crystal  symmetry  case  theory  remark  result
GaAlP2  P3m1  neutral Ga vacancy, 36-atom cell  GGA-PBE  -  mean outward shift of the defect site's first shell of neighbours -0.063 Å; largest shift of a host atom 0.102 Å
InLiO  P4/mmm  Co substituting for Li, 25% Co  r2SCAN meta-GGA  -  net spin moment of the cell 1.219 μB; largest spin moment on one atom 1.269 μB
NaSr₂LaTi₄O₁₂  P4̄2m  neutral Ti-on-Sr antisite (20-fold site), calculated in a cell of 40 atoms  GGA-PBE  -  mean outward shift of the defect site's first shell of neighbours -0.067 Å; largest shift of a host atom 0.657 Å
BiSb₃Te₆  P1  neutral Te-on-Sb antisite (site 1 of 3), relative to the pure elements, supercell of 30 atoms  r²SCAN+D3(BJ)-ATM  doubtful: it includes the strain energy of another functional's geometry  formation energy 0.98 eV